Compound & Symmetry & Method & Band-gap shift per unit pressure [meV/GPa] & Calculated derivative of the band gap with respect to ln V [eV] & Calculated rate of change of the minimum vertical gap with the natural logarithm of volume [eV] & Hydrostatic bulk modulus [GPa] \\
\hline
C8H9F2N3O4 & P21 & r²SCAN+rVV10 & -61.8 & 1.02 & 1.02 & 16.5 \\